{"compound": "RhPd3", "space_group": "Pm-3m, #221", "system": "neutral interstitial C atom, supercell of 32 atoms", "method": "r2SCAN+SOC", "mean density of states in a window of roughly ±0.4 eV centred on EF [states/eV per atom]": 1.466}
{"compound": "MoPtNi2", "space_group": "I-4m2, #119", "system": "(100) slab, 5.4 Å slab", "method": "DFT (r2SCAN)", "work function Φ [eV]": 4.9}
{"compound": "PbAlO3", "space_group": "Pm-3m", "method": "DFT (r2SCAN)", "lattice parameter along the a axis [Å]": 3.771, "crystal density [g cm⁻³]": 8.737, "⟨dNN⟩ [Å]": 2.042, "average nearest-neighbor distance around Pb (CN = 12) [Å]": 2.667}
{"compound": "Ni3PtS4", "space_group": "Fmmm, #69", "method": "DFT (r2SCAN)", "formation enthalpy [eV atom⁻¹]": -0.5}
{"compound": "AgCuZn2", "space_group": "R-3m", "system": "(11-20) surface, 8.2 Å film", "method": "SOGGA", "work function Φ [eV]": 4.0}
{"compound": "AgSnInSe3", "space_group": "Cmcm, #63", "system": "(010) slab, 13.4 Å slab", "method": "r2SCAN+rVV10", "theoretical direct band gap [eV]": 1.248}
{"compound": "SnGeS2Se2", "space_group": "Cm, #8", "method": "HSE06+D3", "average volume per atom [A^3/atom]": 23}
{"compound": "La3Ta2N6", "space_group": "I4/mmm", "method": "r2SCAN+SOC", "mean density of states in a window of roughly ±0.4 eV centred on EF [states/eV per atom]": 0.197}